| compound | symmetry | theory | electrons per atom (filled shells, Hf 5d) | band centre from the Fermi level (filled shells, Hf 5d) [eV] |
|---|---|---|---|---|
| tetragonal Mg4Hf | No. 139 | r2SCAN | 3.6 | -1.20 |